First-principles data

| Formula | Symmetry | Theory | Formation energy per atom [eV per atom] |
|---|---|---|---|
| Cu3 Ni5 Sn4 Zr4 | P-43m | r²SCAN | -0.41 |